We ran hybrid DFT (HSE06) on a Pd-on-Rh substitution (Pd_Rh) in In₂Rh (P4/mmm, No. 123) (1 in 8) (remark: doubtful: it includes the strain energy of another functional's geometry) and found that its substitution energy is 0.17 eV.
When a Fe-on-Pd substitution (Fe_Pd) in AgPd₆Pt (Fm3̄m, No. 225) (1 in 24) is calculated with hybrid DFT (HSE06) (remark: doubtful: the cells may be in different spin or electronic states, so their differences needn't come from the stated change), the substitution energy is -2.50 eV.
We ran MACE-MPA-0+D3(BJ) (machine-learned potential) on a Pb-on-Ag substitution (Pb_Ag) in SnMnAg₂S₄ (I4̄2m, No. 121) (1 in 8) and found that its substitution energy is 0.04 eV.
When a C-on-N substitution (C_N) in B₅N₄P (I4̄, No. 82) (1 in 16) is calculated with DFT (r2SCAN), the substitution energy is 3.15 eV.
We ran hybrid DFT (HSE06) on a Ni-on-Mn substitution (Ni_Mn) in MnCsF₄ (P4/n, No. 85) (1 in 4) and found that its substitution energy is 2.79 eV.
When Ni substituting for Nb in AlB2-type NbB2 (P6/mmm) (1 in 8) is calculated with DFT-PBEsol (remark: doubtful), the substitution energy is 2.46 eV.
We ran PET-OMat-S+D3(BJ) (machine-learned potential) on a Se-on-Zn substitution (Se_Zn) in ZnAg₂SiO₄ (Pc, No. 7) (1 in 4) and found that its substitution energy is 3.48 eV.
When Nb substituting for Zr (14-fold site) in Zr6RuBi2 (P31m) (1 in 18) is calculated with DFT-PBEsol, the substitution energy is 0.60 eV.
We ran PET-MAD-S 1.6 (machine-learned potential) on a Ga-on-Si substitution (Ga_Si) (9-fold site) in Ni₂PdSi₄ (R3̄m, No. 166) (1 in 16) and found that its substitution energy is -0.17 eV.
When a Pb-on-As substitution (Pb_As) in lautite (CuAsS) (1 in 16) is calculated with hybrid DFT (HSE06), the substitution energy is 0.57 eV.
When a Pt-on-Ir substitution (Pt_Ir) in ZnIrY (Cmcm, No. 63) (1 in 12) is calculated with MACE-MPA-0 (machine-learned potential), the substitution energy is -0.97 eV.
When a Ge-on-Al substitution (Ge_Al) (site 3 of 4) in Al₄In₃P₆As (Cm, No. 8) (1 in 12) is calculated with hybrid DFT (HSE06) (remark: doubtful), the substitution energy is 2.37 eV.
When a Sn-on-Ga substitution (Sn_Ga) in GaRhSr₂ (R3m, No. 160) (1 in 7) is calculated with DFT-PBEsol, the substitution energy is 0.17 eV.
When Ag substituting for Au (site 3 of 4) in Pd3Au8 (C2/m) (1 in 24) is calculated with hybrid DFT (HSE06), the substitution energy is -0.08 eV.
We ran DFT (r2SCAN) on a Ti-on-Y substitution (Ti_Y) in Zn₂Ni₃Y (Cmmm, No. 65) (1 in 6) and found that its substitution energy is 1.35 eV.
We ran hybrid DFT (HSE06) on a Zr-on-Ca substitution (Zr_Ca) in FeCaPN (P4/nmm, No. 129) (1 in 8) and found that its substitution energy is -0.40 eV.